DFT results

compound  space group  case  method  remark  result
ZnAl4As4S  R3m, rhombohedral  (0001) plane strained biaxially by -3.6%  M05  -  theoretical bandgap 2.8 eV
Hf3Te2Se  R32, rhombohedral  -  LDA  -  ΔEf -0.9 eV/atom
Cu3AsTe4  Pmn21, orthorhombic  (001) plane strained biaxially by -0.75%  r2SCAN  -  unit-cell parameter a 8.357 Å; lattice parameter b 7.176 Å; c lattice constant 6.984 Å; mass per unit volume 6.152 g/cm³; average nearest-neighbor distance 2.545 Å; shortest bond length from Te to its first coordination sphere 2.521 Å
Co5Al  P-62m, hexagonal  (0001) plane strained biaxially by +1%  r2SCAN  -  D(E) averaged from about 0.2 eV below to about 0.2 eV above EF 0.672 states/eV per atom; degree of spin polarisation around EF -57.18 %; largest local magnetic moment (spin contribution) 1.810 μB
Ir3P2  P-4m2, tetragonal  -  HSEsol+SOC  -  D(E) averaged from about 0.2 eV below to about 0.2 eV above EF 0.463 states/eV per atom
Ti4NiAu3  P4/mmm, tetragonal  -  PBEsol  -  V/N 15 Å^3/atom
Cr3SnO8  P2, monoclinic  -  r2SCAN  -  mass per unit volume 5.548 g/cm³; average nearest-neighbor distance 1.902 Å; unit-cell parameter a 4.403 Å; lattice parameter b 5.489 Å; c lattice constant 4.988 Å; lattice parameter β (conventional cell) 91.13 degrees
LaAuCuGa2  P4/nmm, tetragonal  -  PBEsol  -  ΔEf -0.6 eV/atom
Ti3S2SeTe3  R3, rhombohedral  -  rev-vdW-DF2  -  V/N 23 Å^3/atom
C7H8N4S  P21  -3% biaxial strain in the (001) plane  r²SCAN+D3(BJ)  -  strain-induced change in total energy 1.654 meV per atom; mean in-plane normal stress in the tension-positive convention -1.026 GPa
NbSn2S3Se3  R3, rhombohedral  -  rev-vdW-DF2  -  reflectance at 589 nm 32.51 %; real refractive index (589 nm) 3.003; k at 589 nm 1.332; real refractive index (193 nm) 1.588; k at 193 nm 2.373
CsScMnBr6  P312, trigonal  -  LDA  doubtful: it includes the strain energy of another functional's geometry  ΔEf -1.6 eV/atom
TaNb2Co8Al  R3m, rhombohedral  [0001] axis strained uniaxially by +1%  MACE-MPA-0 (machine-learned potential)  -  strain-induced change in total energy 0.776 meV per atom; uniaxial stress (tension positive) 1.971 GPa
Ag4Cd2SiGeS8  Pm  -  r2SCAN  -  me* 0.20 m0
HfRh4Cu2Si  P4/mmm  -  optB88-vdW  -  ΔEf -0.6 eV/atom
PdNi7Si8  Cm, monoclinic  (010) plane strained biaxially by +1%  PBEsol  -  D(E) averaged from about 0.4 eV below to about 0.4 eV above EF 0.292 states/eV per atom; strain-induced change in total energy 1.267 meV per atom; mean in-plane normal stress in the tension-positive convention 1.248 GPa
Mn3NP  Cmcm  -  BLYP  -  D(E) averaged from about 0.2 eV below to about 0.2 eV above EF 0.569 states/eV per atom; degree of spin polarisation around EF -53.28 %; largest local magnetic moment (spin contribution) 2.033 μB
Re4S2Se5Te  P3m1  -  rev-vdW-DF2  -  D(E) averaged from about 0.4 eV below to about 0.4 eV above EF 0.878 states/eV per atom; degree of spin polarisation around EF 2.35 %; largest local magnetic moment (spin contribution) 0.285 μB
LaMnP2  R-3m, rhombohedral  -  HSE06  -  D(E) averaged from about 0.2 eV below to about 0.2 eV above EF 0.472 states/eV per atom; degree of spin polarisation around EF 75.06 %; largest local magnetic moment (spin contribution) 4.113 μB
YSn2  I41/amd, tetragonal  -  GAM  doubtful: it relaxed to a cell whose proportions differ from the given one's by over 8%  V/N 30 Å^3/atom
MoSi2-type Ti2Pd  -  under +0.75% shear between [100] and [001]  r2SCAN  -  D(E) averaged from about 0.2 eV below to about 0.2 eV above EF 0.590 states/eV per atom; Fermi velocity averaged over the Fermi surface 4.500 10⁵ m/s; strain-induced change in total energy 0.264 meV per atom; shearing stress 0.669 GPa
CoCu3Al8  C222, orthorhombic  -  r2SCAN  -  theoretical bandgap 0.0 eV
Cu2NBr  P-6m2, hexagonal  -  PBEsol  -  mass per unit volume 5.792 g/cm³; average nearest-neighbor distance 2.012 Å; unit-cell parameter a 3.593 Å; c lattice constant 17.01 Å; average distance from the Br site to the atoms in its nearest-neighbour shell 2.071 Å
Hf3Sc3Ru4Ir2  P4/mmm, tetragonal  -  HSE06  -  theoretical bandgap 0.0 eV
ZrTa3  Fm-3m, cubic  at the lattice parameters of TiTa3  r2SCAN  -  D(E) averaged from about 0.2 eV below to about 0.2 eV above EF 1.371 states/eV per atom; Fermi velocity averaged over the Fermi surface 5.161 10⁵ m/s; GH 51.89 GPa; polycrystalline Young's modulus (Hill) 143.9 GPa; stiffness matrix element C11 266.2 GPa; stiffness matrix element C12 183.3 GPa
Li3AcBi2  P-3m1, trigonal  -  PBEsol  -  unit-cell parameter a 4.749 Å; c lattice constant 7.689 Å; mass per unit volume 7.362 g/cm³; average nearest-neighbor distance 2.952 Å
Pu3Al  P4mm, tetragonal  (001) plane strained biaxially by +2.4%  GAM  -  D(E) averaged from about 0.4 eV below to about 0.4 eV above EF 2.509 states/eV per atom; largest local magnetic moment (spin contribution) 4.933 μB
C10H8BrP3O2  P21/m, monoclinic  -  rVV10  -  lowest q = 0 optical phonon frequency ν_opt (minus sign if imaginary) -76.43 cm-1
Bi5SbS4Te5  P3m1  -  LDA  doubtful: it includes the strain energy of another functional's geometry  ΔEf -0.3 eV/atom
Ru2NiSn3  Cmmm  -  PET-OMat-S (machine-learned potential)  without LO-TO splitting  highest phonon wavenumber at q = 0 (without LO–TO splitting) 238 cm-1
BaAg2ZnSn  Imm2, orthorhombic  -  HSE06  -  theoretical bandgap 0.0 eV
RePt5  P-62m  -  SCAN  doubtful: it includes the strain energy of another functional's geometry  ΔEf 0.0 eV/atom